Computed values

| formula | space group | method | remark | heat of formation [eV/atom] |
|---|---|---|---|---|
| RbAg₃Te₂ | P3̄m1, trigonal | r²SCAN | - | -0.42 |
| TiTaAl₆ | P4/mmm, tetragonal | MS2 | doubtful: it includes the strain energy of another functional's geometry | -0.36 |